Computed values

compound & symmetry & method & result \\
\hline
Ba2BiZnO6 & Fm-3m & r²SCAN & ε2^inter(0.5 eV) 9.6; ε2^inter(0.75 eV) 4.6; ε2^inter(1 eV) 3.6; ε2^inter(1.25 eV) 4.7; ε2^inter(1.5 eV) 3.3; ε2^inter(2 eV) 1.5 \\
hexagonal Mg2NiSi & P63/mmc & r²SCAN & ε2^inter(3 eV) 20; ε2^inter(5 eV) 7.7 \\
trigonal RbScAu2Sb2 & P-3m1 & r2SCAN+rVV10 & ε2^inter(0.5 eV) 16; ε2^inter(0.75 eV) 4.4; ε2^inter(1 eV) 5.0; ε2^inter(1.25 eV) 9.0; ε2^inter(1.5 eV) 10; ε2^inter(2 eV) 20 \\
tetragonal Sc2Hf2Ag & I4/mmm & r²SCAN & ε2^inter(3 eV) 9.3; ε2^inter(5 eV) 5.4 \\
hexagonal Sc5Ge3 & P63/mcm & r²SCAN & ε2^inter(3 eV) 13; ε2^inter(5 eV) 10 \\
hexagonal Hf3Zr3IrSb2 & P-62m & r²SCAN & ε2^inter(3 eV) 11; ε2^inter(5 eV) 11 \\
tetragonal SrMgRhSn2 & P4/nmm & r²SCAN & ε2^inter(3 eV) 7.3; ε2^inter(5 eV) 4.8 \\
La4NiAg3 & P4/mmm & r²SCAN & ε2^inter(3 eV) 9.8; ε2^inter(5 eV) 5.9 \\
monoclinic Ta2Nb3 & C2/m & r²SCAN & ε2^inter(3 eV) 19; ε2^inter(5 eV) 22 \\
orthorhombic Zr2Al3 & Fdd2 & r²SCAN & ε2^inter(3 eV) 15; ε2^inter(5 eV) 12 \\
tetragonal Sr2Au4GeSb3 & P-4m2 & r2SCAN+rVV10 & ε2^inter(0.5 eV) 70; ε2^inter(0.75 eV) 28; ε2^inter(1 eV) 16; ε2^inter(1.25 eV) 14; ε2^inter(1.5 eV) 15; ε2^inter(2 eV) 16 \\
orthorhombic MgCuAl & Amm2 & r²SCAN & ε2^inter(3 eV) 11; ε2^inter(5 eV) 3.9 \\
hexagonal Nb12P7 & P-6 & r²SCAN & ε2^inter(0.5 eV) 81; ε2^inter(0.75 eV) 60; ε2^inter(1 eV) 55; ε2^inter(1.25 eV) 51; ε2^inter(1.5 eV) 37; ε2^inter(2 eV) 28 \\
triclinic Ta2V4W5 & P-1 & r²SCAN & ε2^inter(0.5 eV) 102; ε2^inter(0.75 eV) 45; ε2^inter(1 eV) 30; ε2^inter(1.25 eV) 25; ε2^inter(1.5 eV) 26; ε2^inter(2 eV) 24 \\
tetragonal Y3Rh5Si2 & P4/mbm & r²SCAN & ε2^inter(3 eV) 8.6; ε2^inter(5 eV) 8.8 \\
Ba2Au6GaBi & C2/m & r²SCAN & ε2^inter(3 eV) 7.5; ε2^inter(5 eV) 5.0 \\